Calculated properties

With PBEsol, we obtain for neutral antisite Ga on the Fe sublattice in Co3Fe2Ga [P4/mmm] (24-atom cell) an average displacement of first-nearest-neighbor atoms away from the defect site of 0.028 Å and a maximum host-atom displacement of 0.035 Å.

Calculations on the rhombohedral Bi (11-20) surface [R-3m] (11.4 Å film) with RPBE (remark: doubtful) yield a near-Fermi-level density of states (DOS, window half-width ≈ 0.2 eV) of 0.121 states/eV per atom.

Calculations on the AsF6Na (0 0 1) surface [Fm-3m] (12.1 Å film) with LDA yield an E_vac − E_CBM of 5.07 eV.

With LDA, we obtain for the Al (1 1 1) surface (16.2 Å film) a near-Fermi-level density of states (DOS, window half-width ≈ 0.2 eV) of 0.415 states/eV per atom.